First-principles data

With r²SCAN, we obtain for an In atom (bonded to 6 O at 2.09 to 2.23 Å) in amorphous multicomponent oxide with In, Ga and Zn cations in a mole ratio of 3:2:1 (pristine, quenched model 4) (remark: such values missed their lab check, which had only other elements; a learned potential made the glass) a ¹¹⁵In C_Q of -177 MHz and an EFG asymmetry parameter η of 0.83.